crystal & space group & theory & Re(ε) at 633 nm & imaginary relative permittivity (2nk) at 633 nm \\
\hline
Y-Cu-Zn compound Y2Cu2Zn15 & R-3m, #166 & DFT-r2SCAN & -3.2 & 17 \\
NbBe2 & Fd-3m & DFT-r2SCAN & -1.8 & 16 \\
V-Fe-Ir-Zn compound VFeIrZn & F-43m, #216 & DFT-r2SCAN & 3.9 & 30 \\
calcium manganese iron carbide (CaMnFeC2) & I-4m2, #119 & DFT-r2SCAN & 0.82 & 10 \\